Simulation summary

| Formula | Space group | Functional | Density [g/cm³] | Energy above competing phases [meV/atom] | Cohesive energy [eV/atom] |
|---|---|---|---|---|---|
| Ba₂FeH₆ | Fm3̄m, No. 225 | DFT (r2SCAN) | 4.62 | -119 | 3.07 |